DFT results

B1 lithium chloride / GW (G0W0@PBE) / theoretical smallest direct gap 9.189 eV; vs experiment: band gap = 9.4 eV (NaCl structure)
molybdenum trioxide, 2D sheet / PBEsol / mean electron effective mass 0.57 m_e
trigonal ordered Ga0.5Al0.5BN2 [P3m1], +1.5% equibiaxial strain in (0001) / PBEsol / strain normal to the (0001) plane -0.423 %
tetragonal Ba3Ti2SnO9 [P4/mmm] / MACE-MPA-0 (machine-learned potential) / lowest optical phonon at the zone centre (negative if imaginary) -259.5 cm⁻¹
Hf3ZrO8 [P1] / HSE06@PBE / theoretical smallest direct gap 6.378 eV
KAgN2O4 [Cm] / PBE+D3(BJ) (remark: doubtful) / mean electron effective mass 5.71 m_e
rhombohedral Ga3ScO6 [R3] / revPBE / hole mass (harmonic mean over directions) 2.232 m_e
tetragonal Sr2RuO2S2 [I4/mmm], +1.5% equibiaxial strain in (110) / PBEsol / strain normal to the (110) plane -0.492 %